Calculated properties

CuPt-ordered GaAlAs2
functional: r2SCAN
formation energy from the elements: -0.54 eV/atom